Simulation summary

ScTlGeI6 [P312]
functional: DFT (LDA)
ΔEf: -1.13 eV per atom

ZrAgIn [#216]
functional: DFT (LDA)
ΔEf: -0.18 eV per atom

V₃P [#223]
functional: DFT-PBEsol
ΔEf: -0.74 eV per atom

SrAl₂Te₄ [#125]
functional: AM05
ΔEf: -0.80 eV per atom